{"formula": "(010)-oriented Co1 Pt1 Si2 surface", "sg": "Pmc21, #26", "case": "17.7 Å film", "xc": "DFT (LDA)", "remark": "doubtful: it includes the strain energy of another functional's geometry", "surface energy [J/m2]": 2.63}
{"formula": "Cd2SeTe", "sg": "P3m1", "case": "(11-20) surface, 13.3 Å film", "xc": "PET-OMat-S (machine-learned potential)", "surface energy [J/m2]": 0.16}
{"formula": "CsRbPtCl6", "sg": "F-43m", "case": "(110) surface, 7.4 Å film", "xc": "DFT-PBEsol", "remark": "doubtful: it includes the strain energy of another functional's geometry", "surface energy [J/m2]": 0.15}
{"formula": "MgGe2O5", "sg": "P-1", "xc": "MACE-MPA-0 (machine-learned potential)", "volume [Å³/atom]": 10.5}